Simulation summary

PW6B95-D3(BJ)//ωB97X-D3(BJ) gives an intermediate complex in the ligand exchange MoO2F2 + AlH3 → MoH(O)2F + AlH2F in the gas phase (singlet, whose only reacting bonds are the old Mo-F and the new Mo-H, off the path) (remark: not checked against measurements) an enthalpy at 298 K relative to the separated reactants of -114.2 kJ/mol.
PW6B95-D3(BJ)//ωB97X-D3(BJ) predicts that the reactant complex of the gas-phase protolysis Rh(CH2CHCHCH2)Cp + HCOOH → Rh(CH2CHCHCH2)(HCOO) + CpH (spin multiplicity 1) (remark: not checked against measurements) has an enthalpy at 298 K relative to the separated reactants of -33.1 kJ/mol.
PW6B95-D3(BJ)//ωB97X-D3(BJ) gives the reactant complex of the gas-phase abstraction Ru(cymene)(tmm) + OH → Ru(cyclo[C(CH(CH3)2)CHCHC(CH2)CHCH])(tmm) + H2O (doublet; cymene: p-cymene, tmm: trimethylenemethane) (remark: not checked against measurements) an enthalpy at 298 K relative to the separated reactants of -140.1 kJ/mol.
PBE0-D3(BJ)//ωB97X-D3(BJ) gives the pre-reactive complex in the gas-phase reaction of HfI4 with Si(NH2)(OSiH3)3 to give Hf(NH2)I3 and SiI(OSiH3)3 (singlet; second reactant: a molecular model of an amino group on oxide; surface modeled: silicon oxynitride) (remark: not checked against measurements) an enthalpy at 298 K relative to the separated reactants of -119.5 kJ/mol.